First-principles data

compound, case, functional, result
[TiF3(H2O)3] dissolved in water, "octahedral, doublet", B3LYP-D4/C-PCM with 12 explicit outer waters, average titanium–fluorine bond length 1.925 Å; average Ti–Ow bond distance 2.179 Å; number of solute–H···OH₂ hydrogen bonds to the outer waters 6; number of hydrogen bonds accepted from outer-sphere water molecules 6
[TiOF4]2− in water, "square pyramidal, singlet", B3LYP-D4/C-PCM with 12 explicit outer waters, average titanium–fluorine bond length 1.910 Å; mean Ti=O distance 1.679 Å; number of solute–H···OH₂ hydrogen bonds to the outer waters 0.00; number of hydrogen bonds accepted from outer-sphere water molecules 8